Calculated properties

formula	space group	system	functional	result
Mg2AgF5	Cmcm	neutral F vacancy (site 3 of 3), 48-atom cell	r2SCAN	M_tot per cell 1 Bohr magnetons; largest local magnetic moment (spin contribution) 0.099 Bohr magnetons
Zr2FeIn (110)	P4/mmm, No. 123	slab thickness = 4.4 Å	LDA	electron work function 3.77 eV
ordered Sn0.4Ge0.6	Cm, No. 8	tin-site manganese (next to 3 Ge and 1 Sn), 1/12 substitution	PBEsol	DOS within ~0.4 eV of EF 0.198 states/eV per atom; near-EF spin polarization 23.18 %; M_tot per cell 3.589 Bohr magnetons; largest local magnetic moment (spin contribution) 3.409 Bohr magnetons
PdSn5	Fmmm, No. 69	palladium-site zinc, 1/4 substitution	PBEsol	DOS within ~0.4 eV of EF 0.437 states/eV per atom